DFT results

Within optB86b-vdW on r2SCAN geometries, Fe hopping between interstitial positions in W [Pm-3n] (remark: the same calculation in r2SCAN missed its lab check) is found to have an E_saddle,max − E_sub of 4.81 eV.